DFT results

Compound, Symmetry, Functional, Remark, Formation energy from the elements [eV/atom]
Fe2Ni, Fd-3m, DFT (PBEsol), -, 0.18
Gd₂HgSi₃, "P6/mmm, hexagonal", PBE+U, -, -0.47
Cu₂InScO₄, "P3̄m1, trigonal", SevenNet-0 (machine-learned potential), -, -1.79
Cs₂PbSnICl₅, "Pmmm, orthorhombic", DFT-LDA, doubtful: it includes the strain energy of another functional's geometry, -1.50